Q: What does HSE06 on r2SCAN geometries give for an O atom (bonded to 1 In, 1 Ga and 1 Zn; to 1 In, 1 Ga and 2 Zn without the defect; 2.24 Å from the defect) at interstitial H (charge +1; as a hydroxyl; nearest metals Zn at 2.4 Å, In at 2.6 Å, In at 2.7 Å, Ga at 2.9 Å and In at 3.4 Å) in InGaZnO4 (amorphous, low density, 5.53 g/cm³) (remark: such values missed their lab check; a learned potential made the glass; includes a lasting rearrangement of the glass)?
A: The electric quadrupole coupling constant C_Q of the O-17 nucleus is -4.46 MHz.